DFT results

r²SCAN on HSE06 geometries run on monoclinic HfO2 [P21/c], Ba on Hf's site next to Zr on Hf's site, charge -1, spin 1/2, about C1 symmetry, nucleus: O with 2 Hf at 2.00 to 2.07 Å, 1 O at 2.04 Å and 1 Ba at 2.45 Å, 2.04 Å from the atom with the most spin (remark: this charge is never the stable one) finished: quadrupole coupling eQVzz/h of ¹⁷O = -6.14 MHz, net spin on the atom (in its Voronoi cell) = 0.425 electrons
r²SCAN on HSE06 geometries run on ordered Hf0.5Zr0.5O2 [Pc], Zn_Hf, polar orthorhombic phase, Hf and Zr in alternate (001) planes, charge -1, spin 1/2, about C1 symmetry, nucleus: O with 1 Hf at 2.00 Å, 1 Zr at 2.09 Å and 1 Zn at 2.16 Å, 2.68 Å from the atom with the most spin (remark: this charge is never the stable one; the sign means little, as η is near 1) finished: quadrupole coupling eQVzz/h of ¹⁷O = -1.25 MHz